Compound	System	Method	Remark	Adiabatic ionisation energy [eV]	Vertical electron affinity [eV]	Adiabatic electron affinity EA_ad [eV]	VDE (anion) [eV]
gaseous GaHBr2	name: dibromohydridogallium	ωB97M-V//ωB97X-D3(BJ)	not checked against measurements	10.13	0.21	1.41	2.57